second transition state for cleavage of the Si–O bond in the SiO<sub>2</sub> cluster model SiF<sub>3</sub>-OSi(OH)<sub>2</sub>F by OH⁻ in water, 3 further explicit waters, etchant at 1 mol/L, associative path; at this point: 2 H transfers
functional: B3LYP-D4/C-PCM
Si-O distance (bond to the leaving group): 1.643 Å
magnitude of the imaginary frequency: 780 cm-1

reduced-density amorphous InGaZnO<sub>4</sub> (ρ = 5.24 g cm⁻³), O atom (bonded to 1 In and 2 Ga; 3.47 Å from the defect) at an O vacancy holding one H (charge -1; as H on metal; the missing O was bonded to 2 In and 1 Zn; nearest metals In at 1.6 Å, In at 1.8 Å, Zn at 2.2 Å, Zn at 2.6 Å and In at 3.4 Å)
functional: HSE06 on r2SCAN geometries
remark: such values missed their lab check; a learned potential made the glass; metals trap two of the electrons, and in HSE06 such forms are almost never as stable as charge +1
quadrupole coupling C_Q of ¹⁷O: 4.74 MHz

CCH<sub>2</sub>CH<sub>2</sub>C adsorbed on O-precovered Ir(211) with 3.7 O atoms per nm², surface cell area 1.09 nm²
functional: rev-vdW-DF2
shortest bond from adsorbate C to surface Ir: 2.04 Å
longest C-C bond length within the adsorbate: 1.58 Å
C-H bond length within the adsorbate: 1.10 Å

a free-standing (011) film of 8 cation layers cut from monoclinic (P21/c) HfO2, with 1 × (O added as a peroxide) on each face per 37 Å² cell
functional: r2SCAN+rVV10
remark: not checked against measurements
change from the bulk in the spacing between cation layers 1 and 2 (counted from the surface, mean of both faces): -13.1 %
change from the bulk in the spacing between cation layers 2 and 3 (counted from the surface, mean of both faces): 3.8 %
change from the bulk in the spacing between cation layers 3 and 4 (counted from the surface, mean of both faces): -1.6 %
change from the bulk in the spacing between cation layers 4 and 5 (counted from the surface, mean of both faces): 0.8 %

pristine TiN(100), ordered monolayer of the thiol C12H10S (R-SH → RS* + ½ H2, R = biphenyl-4-yl), surface density 3.2 molecules per nm², 2 in each cell
functional: r2SCAN+rVV10 on rev-vdW-DF2 geometries
remark: this kind of calculation missed its lab check; such changes were mostly too negative
change in work function on coating: 1.04 eV

anatase-type TiO<sub>2</sub> containing 1 interstitial H and 1 Ti-site La for every 16 formula units, most favorable arrangement found, cell and ions relaxed, space group Pm, axes referred to ideal anatase, a ≤ b
functional: LDA
remark: the same calculation in r2SCAN+rVV10 missed its lab check
soft-mode frequency along a: 74 cm-1
soft-mode frequency along b: 255 cm-1
soft-mode frequency along c: 329 cm-1
soft-mode share of the ionic permittivity along a: 0.10
soft-mode share of the ionic permittivity along b: 0.26
soft-mode share of the ionic permittivity along c: 0.12

clean NiAl(110) surface, C atom (bonded to 3 H and Al; one of 2 alike) of intact adsorbed AlMe2(OiPr), at a coverage of 1.08/nm²
functional: RPBE ΔSCF on r2SCAN+rVV10 geometries
remark: its lab check passed, but had no case like this
core-level C 1s binding energy (from the Fermi level, calibrated to one measured line): 282.97 eV

amorphous Si<sub>4</sub>O<sub>5</sub>N<sub>2</sub> network, one HCl molecule, most stable location in one simulation box, center-to-nearest-atom distance in undisturbed glass: 2.72 Å, shortest contact: H···O 2.23 Å
functional: r2SCAN on r2SCAN+rVV10 geometries
remark: not checked against measurements; a learned potential made the glass; for the intact gas, which may also react with the glass
solution energy (from the free gas, negative if bound): 0.11 eV

vapor-phase conversion of Nb(CH<sub>3</sub>)<sub>3</sub>Cl<sub>2</sub> and SiH<sub>2</sub>Cl<sub>2</sub> into Nb(CH<sub>3</sub>)<sub>2</sub>Cl<sub>3</sub> and SiH<sub>2</sub>ClCH<sub>3</sub> by exchange of ligands
functional: transition-state theory with Eckart tunneling on r2SCAN-D4//ωB97X-D3(BJ)
remark: not checked against measurements
log10 of the rate constant in cm³ molecule⁻¹ s⁻¹ (100 °C, high-pressure limit): -36.3
log10 of the rate constant in cm³ molecule⁻¹ s⁻¹ (200 °C, high-pressure limit): -31.9
log10 of the rate constant in cm³ molecule⁻¹ s⁻¹ (300 °C, high-pressure limit): -28.9
log10 of the rate constant in cm³ molecule⁻¹ s⁻¹ (400 °C, high-pressure limit): -26.9

interstitial H in amorphous In-Ga-Zn oxide (In:Ga:Zn = 1:3:2), mean over samples
functional: HSE06 (relaxed in HSE06) + transition-state theory with r2SCAN prefactors
remark: a learned potential made the glass; the activation energy is too high, to judge by measurements
log10 of the defect's diffusivity in cm²/s (at 100 °C, Fermi level at the conduction band minimum, with trapping at charge -1): -19.1
log10 of the defect's diffusivity in cm²/s (at 200 °C, Fermi level at the conduction band minimum, with trapping at charge -1): -15.3
log10 of the defect's diffusivity in cm²/s (at 300 °C, Fermi level at the conduction band minimum, with trapping at charge -1): -12.8
log10 of the defect's diffusivity in cm²/s (at 400 °C, Fermi level at the conduction band minimum, with trapping at charge -1): -11.1

an interstitial O2 molecule in amorphous Ga2O3, at a site beside a void where it rests at charge 0 as a triplet O2 molecule, with O bonded to no metal, and O bonded to no metal, Fermi level at the conduction band minimum, against O2 gas
functional: HSE06
remark: a learned potential made the glass; not checked against measurements, and a related check on crystals missed; without dispersion; one site in one model
formation energy (charge 0): 0.93 eV
formation energy (charge -1): -0.52 eV
formation energy (charge -2): -1.60 eV

O vacancy with 2 N in place of 2 O beside it near the interface of amorphous Al<sub>2</sub>O<sub>3</sub> on amorphous InGaZn<sub>4</sub>O<sub>7</sub>, d<sub>int</sub> = 0.2 Å (in a-Al<sub>2</sub>O<sub>3</sub>, from interface #1)
functional: HISS
remark: one site in one model; the glass itself may hold the carrier; includes a wider rearrangement of the stack; the same calculation in HSE06 missed its lab check
transition level above valence band of amorphous InGaZn4O7 (+2/0): 2.45 eV

NiSi<sub>2</sub> (Fm-3m, #225), slip by [100] on (001), interplanar spacing at the slip plane 1.39 Å, 2% biaxial compressive strain in the slip plane
functional: RPBE on r2SCAN geometries
remark: not checked against measurements
unstable stacking fault energy (relaxed only along the normal): 1492 mJ/m²

unmodified tungsten (110), ordered monolayer of the phosphonic acid C10H6F17O3P (R-PO(OH)2 → RPO3* + H2, R = 1H,1H,2H,2H-perfluorodecyl)
functional: rev-vdW-DF2
remark: this kind of calculation missed its lab check
packing density with the lowest energy per molecule (out of 2.36, 2.83 and 3.54): 3.54 molecules/nm²

m-O<sub>2</sub>Zr, rhodium incorporated on the zirconium sublattice (RhZr), total magnetic moment 1 μB for q = -2 and 0 μB for q = -3
functional: DD-r2SCAN + one-dimensional multiphonon theory with HSE06 coupling
remark: one charge is never the lowest (negative U); such values missed their lab check badly, and real capture can be far faster
direct multiphonon capture cross-section at 300 K (electron capture at charge -2): 1.7e-21 cm²

gaseous Mo(OSi(CH3)(OSiH3)2)Cl4
functional: ωB97M-V//ωB97X-D3(BJ)
ground-state spin multiplicity: 2